DFT results

* wurtzite AlAs(10-10) surface (space group P63mc), 10.3 Å film: LDA ionization potential 5.53 eV [experiment: AlAs (F-43m): ionisation energy 6 eV]
* 4H-SiC(10-10) surface, 8.0 Å film, hydrogen-capped: PBEsol ionization potential 4.89 eV